Calculated properties

Within PBE, Co2GeSi (space group Pmma) is found to have a magnetic moment of 0.27 Bohr magnetons per atom.
SnGe5N8 (space group R-3m) (at 2 GPa) was studied in LDA, where its volume per atom equals 10.2 A^3/atom.
Within PBEsol, CrZnTe2 (space group R-3m) (remark: not the ground state) is found to have a volume per atom of 22.3 A^3/atom.
Within PET-OMAD-S (machine-learned potential), In2Ga3Al3N8 (space group Pm) (-0.5% biaxial strain in the (001) plane) is found to have an E_strained − E_unstrained of 0.656 meV per atom and an avg. in-plane stress (+ = tension) of -1.777 GPa.